{"compound": "Sr3GaSn3", "space_group": "C2/m", "method": "r2SCAN meta-GGA", "mean Bader basin volume (Sr) [Å³]": 22.1, "mean Bader basin volume (Ga) [Å³]": 26.6, "mean Bader basin volume (Sn) [Å³]": 42.9}
{"compound": "EuMgSi", "space_group": "Pnma", "method": "r2SCAN meta-GGA", "mean Bader basin volume (Eu) [Å³]": 22.0, "mean Bader basin volume (Mg) [Å³]": 7.7, "mean Bader basin volume (Si) [Å³]": 41.5}
{"compound": "CsMgNpF6", "space_group": "Imma", "method": "r2SCAN+U", "mean Bader basin volume (Cs) [Å³]": 35.0, "mean Bader basin volume (Mg) [Å³]": 4.5, "mean Bader basin volume (Np) [Å³]": 19.1, "mean Bader basin volume (F) [Å³]": 15.6}
{"compound": "MgAl2Si6O16", "space_group": "P1", "method": "r2SCAN meta-GGA", "mean Bader basin volume (Mg) [Å³]": 5.6, "mean Bader basin volume (Al) [Å³]": 3.5, "mean Bader basin volume (Si) [Å³]": 2.8, "mean Bader basin volume (O) [Å³]": 19.1}
{"compound": "Ca4Rh3C5", "space_group": "C2/m", "method": "r2SCAN meta-GGA", "mean Bader basin volume (Ca) [Å³]": 13.8, "mean Bader basin volume (Rh) [Å³]": 24.3, "mean Bader basin volume (C) [Å³]": 15.0}
{"compound": "Ca6Mg5Sn", "space_group": "Cmmm", "method": "r2SCAN meta-GGA", "mean Bader basin volume (Ca) [Å³]": 17.6, "mean Bader basin volume (Mg) [Å³]": 40.7, "mean Bader basin volume (Sn) [Å³]": 55.2}
{"compound": "Ba7SrCu7CoO24", "space_group": "R3m", "method": "r2SCAN meta-GGA", "mean Bader basin volume (Ba) [Å³]": 19.8, "mean Bader basin volume (Sr) [Å³]": 15.2, "mean Bader basin volume (Cu) [Å³]": 7.5, "mean Bader basin volume (Co) [Å³]": 6.6, "mean Bader basin volume (O) [Å³]": 11.4}
{"compound": "Li2CoGeS4", "space_group": "Pc", "method": "r2SCAN meta-GGA", "mean Bader basin volume (Li) [Å³]": 3.7, "mean Bader basin volume (Co) [Å³]": 13.1, "mean Bader basin volume (Ge) [Å³]": 13.0, "mean Bader basin volume (S) [Å³]": 31.3}